DFT results

A surface Al atom (bonded to 3 O, and to C of the adsorbate; 0.3 Å above the adsorbate-free surface's top heavy atom) beside intact adsorbed Pt(MeCp)Me3 on bare (0001) surface of α-Al2O3 (0.73 nm⁻² coverage) was studied in r²SCAN+rVV10, where its shortest Al–O bond length equals 1.71 Å, its longest Al–O bond length equals 1.72 Å and its Al–C(ads) bond length equals 2.20 Å.